Simulation summary

r2SCAN molecular dynamics run on pristine Al(100) after an uptake of 3.1 O atoms nm⁻², recoil ejection of O from the surface, single trajectory, topmost O bonded to 3 Al atoms of the slab and given 10.07 eV of kinetic energy along the outward normal, 1.27 nm² supercell, T = 0 K finished: greatest force pulling the O back = 5.22 eV/Å, rise of the O at the greatest force = 1.07 Å, angle of its flight from the normal (as the O comes clear) = 21 degrees, kinetic energy of its lateral motion (as the O comes clear) = 0.11 eV, kinetic energy of the slab (as the O comes clear) = 0.74 eV, largest displacement in the slab (as the O comes clear) = 1.26 Å
r2SCAN molecular dynamics run on bare RuO2(110), recoil ejection of O from the surface, kick along the outward normal to the O atom, which has 2 O-Ru bonds to the surface and is outermost, 1.18 nm² cell at 0 K, one trajectory after a recoil of 6.021 eV finished: greatest force pulling the O back = 4.45 eV/Å, rise of the O at the greatest force = 0.62 Å, angle of its flight from the normal (as the O comes clear) = 0 degrees, kinetic energy of its lateral motion (as the O comes clear) = 0.00 eV, kinetic energy of the slab (as the O comes clear) = 0.10 eV, largest displacement in the slab (as the O comes clear) = 0.12 Å